First-principles data

compound; method; remark; result
AlCl2* + CuI* → AlCl2I* + Cu* on θ-CuAl2(001) (Al termination); rev-vdW-DF2; "the saddle is only one stage's, and another may be higher; DFT didn't follow the whole path"; "Cu–I distance in the transition state, breaking bond 3.60 Å; forming Al-I bond distance at the TS 2.58 Å; modulus of the imaginary harmonic frequency of the transition structure on a rigid slab 28 cm^-1; ΔE_ZPE‡ for the forward reaction -0.01 eV"
reaction AlH2* + CuI* → AlH2I* + Cu* on Cu(111); rev-vdW-DF2; close to its periodic image, so may depend on the cell's size; "Cu–I distance in the transition state, breaking bond 4.33 Å; forming Al-I bond distance at the TS 3.36 Å; modulus of the imaginary harmonic frequency of the transition structure on a rigid slab 33 cm^-1; q_ads(TS), net Bader charge 0.18 e; ΔE_ZPE‡ for the forward reaction 0.00 eV"